amorphous InGaZnO4 of low density (5.24 g/cm³), O atom (bonded to 1 In, 1 Ga and 1 Zn; 3.15 Å from the defect) at an O vacancy (charge 0; the missing O was bonded to 1 In, 1 Ga and 1 Zn; nearest metals Zn at 1.6 Å, Ga at 1.8 Å, In at 2.5 Å, Zn at 2.6 Å and In at 3.1 Å)
functional: r2SCAN meta-GGA
remark: such values missed their lab check; a learned potential made the glass
oxygen-17 quadrupolar coupling C_Q: 5.38 MHz
asymmetry parameter η of the electric field gradient tensor: 0.20